Simulation summary

According to PBEsol, In3GaPSb3 (Pm) (remark: without LO-TO splitting) has a highest optical phonon frequency at Γ of 283 cm-1.
According to r²SCAN, Pd3Au (I4/mmm) (pressure: 2 GPa) has a lowest optical phonon frequency at Γ (imaginary shown as negative) of 123.6 cm-1.
At the r²SCAN level, Mo3AlGa2Sb3 (Fmm2) (-2.4% biaxial strain in the (100) plane) (remark: without LO-TO splitting) shows a highest optical phonon frequency at Γ of 356 cm-1.
According to HSE06, NbPdZn2 (P4/mmm) has a Debye temperature from elastic constants of 317.0 K.
At the PET-MAD-S 1.6 (machine-learned potential) level, Ba4P2IBr (P2/m) shows a lowest optical phonon frequency at Γ (imaginary shown as negative) of 43.32 cm-1.
At the OFR2 level, MgAg4Sn (F-43m) (with the lattice vectors of MgCu4Sn) shows a density of states within about 0.2 eV of the Fermi energy of 0.126 states/eV per atom.
At the vdW-DF-C09 level, Sc3AlN4 (I4/mmm) (pressure: 10 GPa) shows a calculated band gap of 0.2 eV.
At the GW (G₀W₀@HSE06) level, BaPtS6 (P-1) shows a calculated smallest direct gap of 3.067 eV.
At the r²SCAN level, MnV4W (F-43m) shows a lowest optical phonon frequency at Γ (imaginary shown as negative) of 165.1 cm-1.
At the MACE-MPA-0 (machine-learned potential) level, AlInSe2 (P4/mmm) shows a cell volume per atom of 23 Å³/atom.
According to PET-MAD-S 1.6 (machine-learned potential), TeS (P6_3mc) has a cell volume per atom of 39 Å³/atom.
At the PBEsol level, Pb3CdSe3Te (R3m) shows a cell volume per atom of 28 Å³/atom.
According to HSE06, GeSiN2O (Cm) has a calculated smallest direct gap of 5.640 eV.
At the HSEsol level, Nb4Ir4Ga2BiSb (I-4) shows a lowest optical phonon frequency at Γ (imaginary shown as negative) of 97.18 cm-1.
According to r²SCAN, MnGa2 (P4/mmm) has a heat of formation of -0.2 eV/atom.
According to HSE06, Cd5S4Se (Cm) has a calculated band gap of 1.9 eV.